First-principles data

crystal	space group	case	functional	remark	surface energy [J/m2]
Au6AgIn2	P42/mnm	(100) surface, 17.8 Å film	vdW-DF-cx	doubtful: it includes the strain energy of another functional's geometry	1.4
InGa2As2Sb (100)	I-4m2, #119	4.2 Å slab	DFT-PBEsol	-	0.5
MgAuP (11-20)	P3m1, #156	10.3 Å slab	DFT-r2SCAN	doubtful: it includes the strain energy of another functional's geometry	0.7
MgLa2Y (110)	P4mm, #99	10.4 Å slab	MS-B86bl	doubtful: it includes the strain energy of another functional's geometry	0.8
L21 ThAu2In (110)	-	5.0 Å slab	PET-OMat-S (machine-learned potential)	-	0.9
RhPt2Pd8 (001)	C2/m, #12	11.8 Å slab	DFT-HSE06	doubtful: it includes the strain energy of another functional's geometry	1.9
Nb2Cu (100)	P4/nmm, #129	8.1 Å slab	r2SCAN+SOC	doubtful: it includes the strain energy of another functional's geometry	2.4
Ti3Co2Al (110)	P4/mmm, #123	6.0 Å slab	EAM (force field)	-	1.5
La3PAs2 (010)	Immm, #71	12.1 Å slab	PET-MAD-S 1.6 (machine-learned potential)	-	0.6
CaMgCu (100)	Pbcm, #57	5.7 Å slab	DFT-r2SCAN	-	0.7
ordered ZnSe0.2Te0.8 (100)	I-4m2, #119	8.5 Å slab	r2SCAN+SOC	doubtful: it includes the strain energy of another functional's geometry	0.3
Sc5PtIn4 (101)	P4/mmm, #123	9.6 Å slab	HSE12s	doubtful: it includes the strain energy of another functional's geometry	1.3
Ru2IrCo4 (11-20)	R3m, #160	5.2 Å slab	DFT-PBEsol	-	2.9
Ni2CuAl (100)	I4/mmm, #139	5.6 Å slab	DFT-HSE06	doubtful: it includes the strain energy of another functional's geometry	2.0
Fr2NaFeCl6	Fm-3m	(110) surface, 14.6 Å film	DFT-r2SCAN	-	0.2
PtSbAs (001)	P2_13, #198	15.6 Å slab	DFT-r2SCAN	-	1.0
TiNbPdZn	P4mm	(110) surface, 5.9 Å film	r2SCAN+D3(BJ)	-	2.3
Sc2NS (11-20)	P6_3/mmc, #194	5.0 Å slab	r2SCAN+D3(BJ)	-	2.1
ScBi2AlO6 (010)	P2_1/c, #14	11.2 Å slab	DFT-r2SCAN	-	1.0
Ag4CuZn5 (101)	P4/mmm, #123	11.5 Å slab	vdW-DF-C09	doubtful: it includes the strain energy of another functional's geometry	1.8
CaBiO2I (100)	I4mm, #107	4.0 Å slab	r2SCAN+D3(BJ)	-	0.6
Zr8NO2	P-3m1	(10-10) surface, 5.8 Å film	SevenNet-0 (machine-learned potential)	-	1.2
Ti5Si (10-10)	R32, #155	7.2 Å slab	DFT-HSE06	doubtful: it includes the strain energy of another functional's geometry	2.3
MnPt4Ni5 (110)	P4/m, #83	8.4 Å slab	DFT-PBEsol	-	2.7